Computed values

Within r2SCAN+rVV10, Ti-doped m-Hf<sub>0.5</sub>Zr<sub>0.5</sub>O<sub>2</sub> (P21/c), 6.25 cat% Ti (in-plane lattice fixed to the polar phase's (111) plane at 0% biaxial strain, most stable orientation of this phase, one Hf<sub>15</sub>Zr<sub>15</sub>Ti<sub>2</sub>O<sub>64</sub> special quasirandom structure) (remark: the monoclinic phase is strongly distorted) is found to have a mean Bader charge of Ti of 2.36 e, a mean Bader charge of Hf of 2.73 e, a mean Bader charge of Zr of 2.69 e and a mean Bader charge of O of -1.34 e.
titanium-doped tetragonal-phase ZrO<sub>2</sub> (P42/nmc), doping level 6.25% of cation sites (in-plane lattice fixed to the polar phase's (001) plane at -1% biaxial strain, most stable orientation of this phase, one Zr<sub>30</sub>Ti<sub>2</sub>O<sub>64</sub> special quasirandom structure) was studied in r2SCAN+rVV10, where its mean Bader charge of Ti equals 2.33 e, its mean Bader charge of Zr equals 2.70 e and its mean Bader charge of O equals -1.34 e.